Task: estimate the HSE06 on r2SCAN+rVV10 geometries result for a free-standing (010) film of 6 cation layers cut from non-polar orthorhombic (Pbcn) Hf0.5Zr0.5O2 (indexed on a 4.9 × 5.7 × 5.2 Å cell, Hf and Zr in alternate planes, with 1 H2O taken up on each face per 26 Å² cell) (remark: not checked against measurements; the bare film is only metastable; it may have no barrier to the lower form; sensitive to the arrangement of H; only metastable).
Answer: change in ionisation energy from the bare film (from the bulk band edge, mean of both faces) -0.58 eV

Task: estimate the r2SCAN+rVV10 result for a free-standing (011) slab of polar orthorhombic (Pca21) HfO2 with 8 cation layers (bulk P along [001], H2O surface density of 1 per 37 Å² on each of the two faces) (remark: not checked against measurements; the bare film is only metastable; it may have no barrier to the lower form; sensitive to the arrangement of H; only metastable).
Answer: change in ionisation energy from the bare film (from the bulk band edge, mean of both faces) 0.68 eV

Task: estimate the one-shot HSE06 on r2SCAN+rVV10 orbitals and geometries result for a free-standing (011) film of 8 cation layers cut from polar orthorhombic (Pca21) ZrO2 (polar axis c, with 1 × (O replaced by N on the positive face and H⁺ added on the negative face) per 38 Å² cell) (remark: not checked against measurements; the bare film is only metastable; sensitive to the arrangement of H).
Answer: change in ionisation energy from the bare film (from the bulk band edge, mean of both faces) 0.00 eV